{"compound": "tetragonal Ca-Zn-Ga-Al compound CaZn2GaAl", "space_group": "I-4m2, no. 119", "method": "optB88-vdW", "density of states within about 0.4 eV of the Fermi energy [states/eV per atom]": 0.345}